Simulation summary

crystal & system & functional & remark & Cu 2p3/2 binding energy (referenced to the Fermi level, calibrated to one measured line) [eV] & Cu 2p3/2 core-level shift with respect to the substrate line [eV] & Cu 2p3/2 XPS shift due to initial-state effects, measured from the substrate's own peak [eV] & Cu 2p3/2 core-level shift from the substrate line (final-state part only) [eV] \\
\hline
pristine copper (111) substrate & surface Cu atom (bonded to 9 Cu, and to C and Cr of the adsorbate; level with the adsorbate-free surface's top heavy atom; one of 2 alike) beside reacted Cr(CO)6 (split into C5CrO5 (on Cu) and CO (on Cu)), areal coverage of 1.14 per square nanometer & r2SCAN ΔSCF on r2SCAN+rVV10 geometries & its lab check passed, but had no case like this; other products may be lower & 932.78 & -0.03 & -0.04 & 0.01 \\